Simulation summary

With RPBE, we obtain for ordered Hf0.5Zr0.5 (P-6m2) (remark: −3.18 eV on another face) a RPBE E_ad(CO) of -2.851 eV. With r2SCAN, we obtain for C2 Ti1 V2 (R-3m) a compression modulus of 237 GPa.